Calculated properties

1. orthorhombic tantala in Cmmm: BLYP formation energy per atom -3.08 eV per atom; vs lab value: Ta2O5 (phase not stated): formation enthalpy = -486 kcal/mol (298 K)